compound; space group; system; method; remark; result
NbMn4Cd intermetallic; #216; -; PBEsol+DMFT; -; "maximum long-time d-shell magnetic moment in the paramagnetic phase 2.966 Bohr magnetons; largest instantaneous d-electron local moment 3.316 Bohr magnetons"
ZnScTlSSe3; #1; -; WC; -; heat of formation -0.7 eV atom⁻¹
FeSi-type RuGe; -; -; PET-OMat-S (machine-learned potential); -; lowest ω_opt(Γ) (< 0 if imaginary) 106.0 cm-1
Ga3B2NAs4; #160; -; PET-MAD-S 1.6 (machine-learned potential); -; "second-order elastic constant C44 65.60 GPa; isotropic Poisson ratio (VRH) 0.225; H_V (empirical estimate) 10.43 GPa; speed of sound (longitudinal, polycrystalline) 5.974 km/s; polycrystalline transverse sound velocity 3.558 km/s; θ_D from elastic constants 460.0 K"
Ag2ZnSiSeS3; #1; -; DFT (r2SCAN); -; "largest normal-mode wavenumber at the simulation cell's Brillouin-zone center 490.9 cm-1; excess enthalpy over a mechanical mixture of I-4 Ag2ZnSiSe4 and I-4 Ag2ZnSiS4 3.249 meV per atom"
B3As2Sb; Imm2; -; hybrid DFT (HSE06); -; theoretical energy band gap 1.4 eV
Ti3Si4C7; #160; -2% biaxial strain in the (10-10) plane; DD-r2SCANH; -; theoretical energy band gap 1.5 eV
La2RuCuZn4; Amm2; -; optB86b-vdW; -; theoretical energy band gap 0.0 eV
NiRh3Al8 intermetallic; #221; -; hybrid DFT (HSE06); -; heat of formation -0.7 eV atom⁻¹
magnesium cadmium mercury telluride MgCd4Hg3Te8; #156; -; DFT (r2SCAN); without LO-TO splitting; maximum zone-center phonon frequency (no LO-TO splitting) 259 cm-1
Ga3AlN2P2; #8; +1.5% uniaxial strain along [010]; DFT (PBEsol); -; cell volume per atom 15 A^3/atom
Zr2TiNiSi4; Pm; -; hybrid DFT (HSE06); doubtful: it includes the strain energy of another functional's geometry; heat of formation -0.7 eV atom⁻¹
PdAu2Zn intermetallic; #119; -; r2SCAN+rVV10; -; heat of formation -0.3 eV atom⁻¹
zirconium manganese cobalt germanide ZrMnCoGe; #216; +1.5% biaxial strain in the (001) plane; DFT (r2SCAN); -; cell volume per atom 14 A^3/atom
Cu2AlBS4; #82; -0.8% biaxial strain in the (001) plane; optB86b-vdW; -; theoretical energy band gap 2.0 eV
cobalt silicide Co2Si; #225; -; MACE-MPA-0 (machine-learned potential); -; lowest ω_opt(Γ) (< 0 if imaginary) 234.3 cm-1
Ga3AlBAs5; R3m; -; DFT (r2SCAN); -; lowest ω_opt(Γ) (< 0 if imaginary) 49.53 cm-1
YPdIn intermetallic; #189; -; DFT (r2SCAN); -; lowest ω_opt(Γ) (< 0 if imaginary) 81.86 cm-1
SrZrV2O8; P-3m1; -; DFT (PBEsol); -; electron band mass 1.10 mₑ
AcAg2BS4; I222; -1.2% uniaxial strain along [100]; rMGGAC; -; theoretical lowest direct bandgap 1.128 eV
Ba2Ta2O7; Imma; on the lattice of Ba2Bi2O7; DFT (PBEsol); without LO-TO splitting; maximum zone-center phonon frequency (no LO-TO splitting) 739 cm-1
AgSO4; #2; +3% biaxial strain in the (010) plane, other dimensions held; PET-OMAD-S (machine-learned potential); -; lowest ω_opt(Γ) (< 0 if imaginary) 60.04 cm-1
potassium scandium zirconium oxide KScZr2O6; #44; -; DFT (PBEsol); without LO-TO splitting; maximum zone-center phonon frequency (no LO-TO splitting) 782 cm-1
PdAl; P213; -; HSEsol; without LO-TO splitting; maximum zone-center phonon frequency (no LO-TO splitting) 348 cm-1